First-principles data

compound	symmetry	system	theory	remark	result
CaSc2Ni	P4/nmm	-	r2SCAN	the magnetic order is undecided	net moment 0.03 μB per atom
Zr2ON2	Immm	-	r2SCAN	-	net moment 0.00 μB per atom
NbCuSiSb	Cmcm	-	r²SCAN+rVV10	-	volume 17.5 Å³ per atom
CrVO4	Pmn21	couplings: orders-hse06, transition: Curie, tesla: 5	HSE06 fit to orders, Monte Carlo	-	Curie temperature by the fit to orders in HSE06 24 K
CaCuN	P42/mmc	(100) surface	r2SCAN	-	surface energy 1.41 J/m²
Ca2GaNbN4	I-4	-	r2SCAN	-	net moment 0.00 μB per atom
Ag2GaI5	C2	-	a learned potential, on a structure that the potential relaxed and DFT didn't	-	volume by a learned potential, on a structure that it relaxed and DFT didn't 35.60 Å³ per atom; formation energy by a learned potential, on a structure that it relaxed and DFT didn't -0.435 eV per atom; energy above rivals by a learned potential, on a structure that it relaxed and DFT didn't 35 meV per atom
CoAlO3	R-3	-	r²SCANh	-	computed least direct gap 3.72 eV; density 5.27 g/cm³; energy above competing phases 40 meV/atom
Rh3RuO8	Immm	double counting: fixed, bands: r2scan, kelvin: 600	r²SCAN+DMFT at 600 K with a fixed double counting, paramagnetic	-	paramagnet's gap by DMFT 0.0 eV; mass enhancement by DMFT 1.32; electronic heat capacity coefficient γ by DMFT, per formula unit 26.9 mJ/(mol K²); paramagnet's largest lasting local moment along one axis by DMFT 0.41 μB; largest instantaneous local moment along one axis by DMFT 1.62 μB
Y3Rh2Sb3	C2/m	-	r2SCAN	-	density 7.34 g/cm³; cohesive energy 5.01 eV/atom; states at Fermi level 0.482 per eV per atom
Fe4Ni2Pt	P2/m	-	r2SCAN	-	largest atomic moment 3.05 μB; magnetisation 1.84 T; size of the spin polarisation at Fermi level 56 %; lead of parallel spins over the best other order 55 meV per magnetic atom
magnesium carbodiimide (MgCN2)	Pnma	-	r²SCAN+rVV10	-	volume 10.4 Å³ per atom